compound & symmetry & method & abs(C$_{Q}$) for Br [MHz] & highest nuclear quadrupole resonance frequency of bromine [MHz] \\
\hline
TlSrScBr$_{6}$ & P-31c, no. 163 & r2SCAN+rVV10 & 86.6 & 47.2 \\